Calculated properties

a single layer of NbOI2-structured TaOClBr with Cl and Br alternating on the bridging sites and the metal atoms paired across Cl (structure relaxed starting from a polar configuration) was studied in r2SCAN+rVV10 (remark: not checked against measurements; it has no polar well; another form is lower than the polar one), where its Ta-O distance (Ta with 6 neighbors) equals 1.92 Å, its Ta-Cl distance (Ta with 6 neighbors) equals 2.44 Å and its Ta-Br distance (Ta with 6 neighbors) equals 2.67 Å.